crystal & symmetry & system & theory & remark & result \\
\hline
SiHCl3 adsorbed on Si-terminated CoSi2(111) precovered with 5.4 Co per nm² & - & 1.12 nm² cell & rev-vdW-DF2 & this method missed its lab check on clean surfaces; it may split as it lands; it binds differently on the clean surface & adsorption energy penalty vs. the clean surface (positive = weaker binding) -0.60 eV \\
the aqueous reaction HF + Cd(OH)(SH)(H2O)2 → H2S + CdF(OH)(H2O)2 & - & undissociated molecules at 1 mol/L in pure water, no explicit solvent & ωB97M-V/C-PCM//B3LYP-D4 & checked against only a few measurements & G(products) − G(reactants) at 25 °C 28.2 kJ/mol \\
S diffusion along the Ir(111)/O-terminated α-quartz SiO$_{2}$(0001) coincidence interface & - & periodic interface cell with 13:4 surface cells, 13.9° between the lattices, SiO$_{2}$ strain -0.4% × -0.4% & GGA-PBEsol & the same calculation in r2SCAN missed its lab check; an idealized interface & relative energy of substitutional S, referenced to the most stable S state there 0.31 eV; energy of the S–vacancy complex on Ir sites above the most stable S configuration there 0.06 eV; E(S interstitial or interstitialcy) − E(most stable S state there) 0.00 eV \\
(101)-oriented alpha-cristobalite SiO$_{2}$ with 4.9 Q3 Si-OH surface sites per nm² & - & band of the Si-O stretch of OH bonded to Si (mixed with the motion of the slab's own bonds; bend of OH bonded to Si; 5 modes per cell) at the reacting site before the step O-Ru(C5H5)* + HCOOH → O-Ru(O2CH)* + CpH (earlier: RuCp2 binds at O-H and loses Cp as CpH), cell area 1.6 nm² & r²SCAN+rVV10 & not checked against measurements & IR intensity per cell with the field normal to the surface 290 km/mol \\
clean Nb(110) surface after uptake of 13.0 H atoms/nm² & - & 0.92 nm² surface cell & r²SCAN+rVV10 & this method missed its lab check on level shifts & work function 4.51 eV; work-function difference, modified minus unmodified surface -0.18 eV \\
wurtzite AlN(0001) capacitor with short-circuited Al(111) electrodes & - & 8 cation planes thick, fcc Al strained to fit the film, abrupt single-domain model, polarized from bottom to top, with one N vacancy in the layer of cation plane 7 from the bottom, one per 58 Å², neutral cell & LDA on r²SCAN+rVV10 geometries & not checked against measurements; an electrode reconstructed & defect formation energy of the vacancy (chemical potential from N$_{2}$ at 0 K, no correction applied) 5.41 eV \\
HZO & Pc, #7 & Ti-on-Hf substitution (Ti$_{Hf}$), net spin moment: 2 μB for charge +2, 1 μB for charge +1 & DD-r²SCAN + one-dimensional multiphonon theory with HSE06 coupling & the same atoms are lower as another defect; the host also self-traps holes; from an extrapolated curve; such values missed their lab check badly, and real capture can be far faster & σ$_{p}$ (direct multiphonon, 300 K, q = +1) 1.3e-16 cm² \\
zincblende SiGe & - & Nb-on-Si substitution (Nb$_{Si}$), ordered alloy, ground-state structure in each charge state & r²SCAN & one charge would lose its carrier to a band; not checked against measurements & (+1/0) charge transition level above the VBM -0.08 eV; linear pressure coefficient of ε(+1/0) − E$_{VBM}$ 53 meV/GPa; ∂(E$_{CBM}$ − ε(+1/0))/∂P -70 meV/GPa \\
a-InGaZnO (In:Ga:Zn = 3:1:2) & - & In atom (with a share of the trapped electrons; neighbours O at 2.15, 2.16, 2.22 and 2.22 Å; nearest metal In at 2.73 Å; 2.15 Å from the defect) at an O vacancy holding one H (charge -1; as H on metal; the missing O was bonded to 3 In and 1 Ga; nearest metals In at 2.0 Å, Ga at 2.1 Å, In at 2.2 Å, In at 2.2 Å and Zn at 3.3 Å) & LAK on r²SCAN geometries & such values missed their lab check, which had only other elements; a learned potential made the glass; it may ionize in a larger cell; metals trap two of the electrons, and in HSE06 such forms are almost never as stable as charge +1 & C_Q(¹¹⁵In) -264 MHz; quadrupole asymmetry parameter η 0.54 \\
4H-SiC & P63mc & Cl on C's site next to Ti on Si's site, 4H polytype, charge +3, on the C site with 4 Si at 1.89 Å and the Si site with 4 C at 1.88 to 1.89 Å, atom: C with 3 Si at 1.85 to 1.89 Å and 1 Ti at 1.96 Å, 2.0 Å from the defect & PBEsol ΔSCF on r²SCAN geometries & such values missed their lab check & ΔE$_{B}$(C 1s) relative to the same site in the perfect lattice 0.64 eV; C 1s core-level binding energy shift relative to the average over C sites in the perfect crystal 0.61 eV \\
reaction Ni(Me-amd)2(g) + 2 SiH2I2(g) → NiSi(s) + 2 CH3NC(CH3)NCH2(g) + SiI4(g) + 3 H2(g) & - & Me-amd: N,N'-dimethylacetamidinate & rev-vdW-DF2 & this method missed its lab check, putting depositions too far uphill & ZPE-uncorrected reaction energy (electronic energies only) 0.64 eV; reaction Gibbs energy at 200 °C with all gaseous species at partial pressures of 1 bar -1.43 eV; reaction Gibbs energy at 300 °C with all gaseous species at partial pressures of 1 bar -1.78 eV; reaction Gibbs energy at 400 °C with all gaseous species at partial pressures of 1 bar -2.14 eV \\
F-43m GaP host with carbon incorporated at 3.12% of the gallium lattice positions (7.7×10²⁰ cm⁻³) & - & periodically doped with neutral impurities, r2SCAN cell parameters from before doping, excluding SOC & LAK on r²SCAN geometries & not checked against measurements; one dopant per cell can't show mixed charge states & number of itinerant carriers in the host bands per dopant 0.00 \\
interstitial H in amorphous In2O3 (in cells of 150 atoms) & - & q = -1, O–H group with O–In = 2.21, 2.23, 2.41 Å and H···O = 2.24 Å to the next O & r²SCAN & a learned potential made the glass; this method's wavenumbers just missed their lab check & harmonic O-H stretching frequency 3621 cm^-1; length of the O–H bond 0.973 Å; Bader net charge on hydrogen 0.56 e \\
ZnO(10-10) (wurtzite, clean surface) & - & O atom (in C9H21O3Ti; bonded to C and Ti) of the adsorbed product of the step Ti(OiPr)4 → Ti(OiPr)3* + OiPr*, adsorption density 0.75 nm⁻² & r²SCAN ΔSCF on r²SCAN+rVV10 geometries & not checked against measurements; the product may have lower forms & core-level O 1s binding-energy shift relative to O bonded to C and Ti in gaseous Ti(OiPr)4 0.79 eV; initial-state part of the O 1s shift (relative to O bonded to C and Ti in gaseous Ti(OiPr)4) 1.99 eV; final-state (screening) part of the O 1s shift (relative to O bonded to C and Ti in gaseous Ti(OiPr)4) -1.20 eV \\
bare, unpassivated (101) surface of the anatase polymorph of TiO$_{2}$ & - & Cl atom (in Cl3Si; bonded to Si) of reacted SiCl4 (split into Cl3Si (on O and Ti) and Cl (on Ti)), adsorption density 0.86 nm⁻² & HSE06 ΔSCF on r²SCAN+rVV10 geometries & not checked against measurements; other products may be lower & ΔBE(Cl 2p3/2) vs. Cl bonded to Si in SiCl$_{4}$(g) -1.16 eV \\
diffusion of B along the Rh(111)–α-Al$_{2}$O$_{3}$(0001) coincidence boundary, Al$_{2}$O$_{3}$ being Al-terminated & - & periodic interface cell with 3:1 surface cells, 30° between the lattices, Al$_{2}$O$_{3}$ strain -2.2% × -2.2% & RPBE & the same calculation in r2SCAN missed its lab check; an idealized interface; the cell's two interfaces act on each other across the thin layer & diffusion barrier of interstitial B along [-101] 1.27 eV; diffusion barrier of interstitial B along [1-21] 1.27 eV \\
bare m-HfO$_{2}$(-111) surface & - & Sn atom (bonded to 4 N, and to 2 O of the surface) of intact adsorbed Sn(NMe2)4, adsorption density 0.76 nm⁻² & PBEsol ΔSCF on r²SCAN+rVV10 geometries & not checked against measurements & core-level Sn 3d5/2 binding-energy shift relative to Sn bonded to 4 N in gaseous Sn(NMe2)4 -0.44 eV \\
MgZn3Se4 & P-43m & interstitial B, an ordered alloy, in the growth that favours it most, with chemical potentials relative to the elements of 0 eV for B & r²SCAN with HSE06 band edges & a lower state may be missing; not checked against measurements & formation energy at the VBM for charge state +2 1.72 eV; formation energy at the VBM for charge state +1 2.35 eV; formation energy at the VBM for charge state 0 4.37 eV; formation energy at the VBM for charge state -1 6.70 eV; formation energy at the VBM for charge state -2 9.91 eV; defect formation enthalpy with the Fermi energy at midgap 3.67 eV \\
low-density amorphous InGaZnO$_{4}$ (4.75 g/cm³) & - & O atom (of those within 4 Å) whose 1s level changes most at an O vacancy holding two H (charge 0) & r²SCAN ΔSCF & not checked against measurements; a learned potential made the glass; some sites include a lasting rearrangement of the glass & mean shift in O 1s core-electron binding energy (ΔCEBE) across 10 sites, measured from the oxygen average in the defect-free film -0.12 eV; E$_{b}$(O 1s, lowest of 10 sites) − E$_{b}$(O 1s, defect-free film mean) -0.86 eV; shift in O 1s core-electron binding energy (ΔCEBE) from the O average of the film without defects, maximum of 10 sites 0.62 eV; 1-standard-deviation spread of the O 1s XPS chemical shift over 10 sites 0.41 eV \\
Sb_Ti substitutional defect in amorphous Ti$_{38}$B$_{25}$N$_{37}$ & - & site-averaged & r²SCAN & a learned potential made the glass & Bader partial charge of antimony 0.49 e; Bader region volume of the Sb atom 20.6 Å³; local magnetic moment of Sb 0 μB; distance from Sb to its nearest neighbor 2.15 Å \\
indium gallium oxide (amorphous, 2 In per 1 Ga) & - & O atom (bonded to 2 In and 2 Ga; 2.78 Å from the defect) at interstitial H (charge +1; as a hydroxyl; nearest metals In at 2.5 Å, Ga at 2.6 Å, In at 2.6 Å, Ga at 2.8 Å and In at 2.8 Å) & r²SCAN & not checked against measurements; a learned potential made the glass; without the cell's charged background, about 0.2 eV higher per unit of positive charge; with the core hole its sign may differ & initial-state O 1s core-level binding energy shift relative to the O average in the defect-free film 0.40 eV; O 1s BE shift (initial state only, same atom, defective minus pristine) -0.01 eV \\
interface-adjacent H interstitial in the Al$_{2}$SiO$_{5}$/GaN(0001) heterostructure & - & 3.9 Å into the GaN from interface 1, the Ga face, (0001), of GaN against Al2SiO5, bonded to 1 N at charge +1, bonded to 3 Ga at charge -1, Fermi level at the VBM of GaN, against H2 molecules & HSE & one site in one model; not checked against measurements & defect formation energy in charge state +1 -0.76 eV \\
CHCHC* dissociation into CHC* and CH* on Ir(100) & - & - & optB88-vdW//rev-vdW-DF2 & the same calculation in rev-vdW-DF2 missed its lab check & barrier height from the adsorbed reactant to the transition state 1.04 eV \\
orthorhombic IrTa & Pmma, #51 & (101) surface orientation, in-plane transport direction orthogonal to [010], no grain boundaries, purely diffuse surface scattering & PBEsol + a Boltzmann size-effect model & not checked against measurements; its bulk resistivity comes from a calculation that missed its lab check; the lattice has imaginary phonons at 295 K in one or more functionals & film resistivity ρ at t = 5 nm, T = 295 K 56.4 μΩ·cm; film resistivity ρ at t = 10 nm, T = 295 K 49.6 μΩ·cm; film resistivity ρ at t = 20 nm, T = 295 K 46.1 μΩ·cm \\